[vdW-DF2] Rb2AsOF5 (space group I4mm), neutral rubidium-site vacancy (V_{Rb}), 36-atom simulation cell, with respect to the elemental phases (remark: doubtful: it includes the strain energy of another functional's geometry): E_f = 5.86 eV
[r2SCAN+SOC] In7Al (space group Fm-3m), neutral indium-site vacancy (V_{In}) (next to 2 Al and 10 In), 32-atom supercell, Al-rich conditions (remark: doubtful): E_f = 0.00 eV
[vdW-DF3-opt2] Ca2Pt3Zn (space group R-3m), neutral interstitial nitrogen (N_{i}), 24-atom simulation cell, with respect to the elemental phases (remark: doubtful: it includes the strain energy of another functional's geometry): E_f = 1.62 eV
[vdW-DF-C09] Ga3Al4P6As (space group R3m), neutral gallium-site vacancy (V_{Ga}) (next to 3 As and 1 P), 56-atom simulation cell, with respect to the elemental phases (remark: doubtful: it includes the strain energy of another functional's geometry): E_f = 3.10 eV
[HSE06] In7As6Sb (space group P1), neutral In vacancy (site 6 of 7), 28-atom cell, from the pure elements (remark: doubtful: it includes the strain energy of another functional's geometry): E_f = 3.47 eV
[r2SCAN] Ba8Pt5 (space group Amm2), neutral barium-site vacancy (V_{Ba}) (4-fold site), 26-atom supercell, Pt-rich conditions: E_f = 0.21 eV
[rVV10] Ta2Mo2Se5Te3 (space group P3m1), neutral tantalum self-interstitial (Ta_{i}), 36-atom simulation cell, with respect to the elemental phases (remark: doubtful: the cells may differ in a second way, such as a distortion that only some of them made, so their differences needn't come from the stated change): E_f = 1.51 eV
[SevenNet-0+D3(BJ) (machine-learned potential)] In5Al3Sb8 (space group Cm), neutral antimony self-interstitial (Sb_{i}), 48-atom simulation cell, with respect to the elemental phases: E_f = 1.78 eV